{"compound": "PbHg2S2Se", "space_group": "P3m1, #156", "method": "DFT-PBE", "remark": "doubtful: the gap is so narrow that the bands may be inverted", "electron band mass [mₑ]": 0.09}
{"compound": "ordered ZnS0.75Se0.25", "space_group": "P3m1, #156", "method": "PBE+D3", "electron band mass [mₑ]": 0.16}
{"compound": "ordered SnS1.5Se0.5", "space_group": "Imm2, #44", "system": "+1.2% uniaxial strain along [100]", "method": "GLLB-SC", "electron band mass [mₑ]": 0.43}
{"compound": "Mg3HgO4", "space_group": "Cmmm", "method": "DFT-PBE", "electron band mass [mₑ]": 0.21}
{"compound": "SnTi5N8", "space_group": "R-3m, #166", "system": "on the lattice of SnGe5N8", "method": "DFT-PBE", "electron band mass [mₑ]": 0.46}
{"compound": "YScGa2O6", "space_group": "P-3m1, #164", "system": "+1.5% biaxial strain in the (10-10) plane", "method": "DFT-PBEsol", "electron band mass [mₑ]": 0.35}
{"compound": "CdBe3SSe3", "space_group": "R3m, #160", "method": "DFT (LDA)", "electron band mass [mₑ]": 0.69}
{"compound": "AlBN2", "space_group": "R3m, #160", "system": "+1% biaxial strain in the (0001) plane", "method": "DFT-r2SCAN", "electron band mass [mₑ]": 0.42}